Computed values

1. YPdAgGe2 in I-4m2: DFT-PBEsol bulk modulus B_0 115 GPa
2. W5NbAl2 in P-4m2: DFT-PBEsol bulk modulus B_0 252 GPa
3. V3Co2Ir in C2/m: DFT-PBEsol bulk modulus B_0 264 GPa
4. TiCoCuAl in Pmm2: PET-OMat-S (machine-learned potential) bulk modulus B_0 136 GPa